{"compound": "HfTi2O6", "space_group": "#8", "system": "neutral Ti vacancy (site 2 of 2), cell size N_atoms = 36", "method": "HSE06 hybrid DFT", "remark": "doubtful: the cell isn't fully relaxed", "calculated max. energy gap near EF [eV]": 2.063, "calculated energy gap between occupied and unoccupied states [eV]": 2.063, "net magnetic moment of the simulation cell (spin only) [μB]": 4, "max. atomic spin moment ms [μB]": 0.821}
{"compound": "CsCuS4", "space_group": "#19", "system": "Se-for-S substitution (next to 1 Cu and 1 S), sublattice concentration 1/32", "method": "DD-r2SCANH", "calculated max. energy gap near EF [eV]": 3.180, "calculated energy gap between occupied and unoccupied states [eV]": 3.180}